Simulation summary

According to r²SCAN, LiCu2Sn in P63/mmc has a shear modulus of 50 GPa and a Young's modulus of 126 GPa.

According to r²SCAN, orthorhombic Be2 Po3 Zn1 in Fdd2 has a shear modulus of 29 GPa and a Young's modulus of 72 GPa.

At the r²SCAN level, cubic Be1 Fe1 Mn1 Ti1 in F-43m shows a shear modulus of 79 GPa and a Young's modulus of 202 GPa.

At the r²SCAN level, rhombohedral C1 Hf4 N3 in R-3m shows a shear modulus of 179 GPa and a Young's modulus of 440 GPa.